[r²SCAN+rVV10] α-cristobalite SiO2(101) slab bearing 4.9 single silanols (≡Si-OH) per square nanometer of surface, band of the Si-O stretch of OH bonded to Si (mixed with the bend of OH bonded to Si; motion of the slab's own bonds; 4 modes per cell) at the reacting site before the step O-H* + Si(nPr)(OMe)3 → O-Si(nPr)(OMe)2* + MeOH, cell covering 1.6 square nanometres (remark: not checked against measurements): per-cell infrared absorption intensity for light polarized normal to the surface = 430 km/mol